First-principles data

crystal	symmetry	method	cell volume per atom [Å3/atom]
tetragonal Na2CaNpF8	No. 119	r2SCAN+U	13.5
rhombohedral Sr2Au17	No. 166	DFT (r2SCAN)	19.9